compound; space group; case; theory; remark; result
α-quartz SiO2; P3221; C on O's site next to P on Si's site, charge 0, spin 1/2, about C1 symmetry, nucleus: O with 1 P at 1.57 Å and 1 Si at 1.64 Å, 2.65 Å from the atom with the most spin; HSE06; -; "isotropic hyperfine parameter a for ¹⁷O -27.4 MHz; ¹⁷O dipolar hyperfine coupling T (A∥ = a_iso + 2T) -6.18 MHz; nuclear quadrupole coupling constant of ¹⁷O -7.24 MHz; asymmetry parameter η 0.26; spin density integrated over the atom's Voronoi cell 0.037 electrons; s-orbital spin population in the atom's PAW sphere 0.003 electrons"
o-HfO2; Pca2_1, #29; defect pair of an interstitial H atom and an interstitial H atom, charge +1, spin 1/2, about C1 symmetry, nucleus: O with 4 Hf at 2.11 to 2.29 Å, 2.66 Å from the atom with the most spin; PBEsol on HSE06 geometries; "this charge is never the stable one; the electron may be partly the host's own"; "isotropic hyperfine parameter a for ¹⁷O -13.0 MHz; ¹⁷O dipolar hyperfine coupling T (A∥ = a_iso + 2T) -7.93 MHz; nuclear quadrupole coupling constant of ¹⁷O 0.91 MHz; spin density integrated over the atom's Voronoi cell 0.070 electrons"
InGaZnO4; P2/m, #10; Li substituting for Zn, Ga and Zn ordered in rows, charge +1, spin 1, about C1 symmetry, nucleus: O with 1 Ga at 1.91 Å, 1 Li at 1.97 Å and 1 Zn at 2.03 Å, with the most spin, mean of 2 alike; PBEsol on HSE06 geometries; -; "isotropic hyperfine parameter a for ¹⁷O -10.3 MHz; ¹⁷O dipolar hyperfine coupling T (A∥ = a_iso + 2T) -35.8 MHz; nuclear quadrupole coupling constant of ¹⁷O -5.41 MHz; spin density integrated over the atom's Voronoi cell 0.485 electrons"
α-Al2O3; R-3c, #167; defect pair of a missing Al atom and Ge substituting for Al, charge -1, spin 1/2, about C1 symmetry, nucleus: O with 3 Al at 1.77 to 1.84 Å, 2.7 Å from the atom with the most spin; HSE06; -; "isotropic hyperfine parameter a for ¹⁷O -4.66 MHz; ¹⁷O dipolar hyperfine coupling T (A∥ = a_iso + 2T) -4.68 MHz; nuclear quadrupole coupling constant of ¹⁷O 3.98 MHz; asymmetry parameter η 0.16; spin density integrated over the atom's Voronoi cell 0.025 electrons; s-orbital spin population in the atom's PAW sphere 0.001 electrons"
wurtzite ZnO; -; Mn substituting for Zn, charge +1, spin 2, about Cs symmetry, nucleus: O with 1 Mn at 1.90 Å and 3 Zn at 2.02 to 2.07 Å, 1.9 Å from the atom with the most spin; HSE06; -; "isotropic hyperfine parameter a for ¹⁷O -5.87 MHz; ¹⁷O dipolar hyperfine coupling T (A∥ = a_iso + 2T) 2.66 MHz; nuclear quadrupole coupling constant of ¹⁷O -2.05 MHz; asymmetry parameter η 0.18; spin density integrated over the atom's Voronoi cell 0.042 electrons; s-orbital spin population in the atom's PAW sphere 0.002 electrons"
monoclinic Ga2O3; -; defect pair of the O self-interstitial and Al substituting for Ga, charge +1, spin 1/2, on the Ga site with 6 O at a mean 2.00 Å, about C1 symmetry, nucleus: O with 3 Ga at 1.84 to 1.94 Å, 2.61 Å from the atom with the most spin; PBEsol on HSE06 geometries; -; "isotropic hyperfine parameter a for ¹⁷O -6.99 MHz; ¹⁷O dipolar hyperfine coupling T (A∥ = a_iso + 2T) -7.00 MHz; nuclear quadrupole coupling constant of ¹⁷O 5.23 MHz; spin density integrated over the atom's Voronoi cell 0.042 electrons"
monoclinic ZrO2; -; Fe substituting for Zr, charge 0, spin 2, about C1 symmetry, nucleus: O with 1 Fe at 2.02 Å and 3 Zr at 2.19 to 2.54 Å, 2.02 Å from the atom with the most spin; r2SCAN on HSE06 geometries; "the ground state is unsure; in a test radical the isotropic part was over 25% off the all-electron value"; "isotropic hyperfine parameter a for ¹⁷O -5.64 MHz; ¹⁷O dipolar hyperfine coupling T (A∥ = a_iso + 2T) 1.64 MHz"
HfZrO4; Pc, #7; oxygen–hafnium divacancy, polar orthorhombic phase, Hf and Zr in alternate (001) planes, charge -1, spin 1/2, on the O site with 2 Hf and 1 Zr at a mean 2.11 Å, about C1 symmetry, nucleus: O with 2 Zr at 2.04 to 2.15 Å and 1 Hf at 2.07 Å, 2.72 Å from the atom with the most spin; DD-PBE0 on HSE06 geometries; this charge is never the stable one; "isotropic hyperfine parameter a for ¹⁷O -3.58 MHz; ¹⁷O dipolar hyperfine coupling T (A∥ = a_iso + 2T) -2.85 MHz; nuclear quadrupole coupling constant of ¹⁷O 2.07 MHz; spin density integrated over the atom's Voronoi cell 0.015 electrons"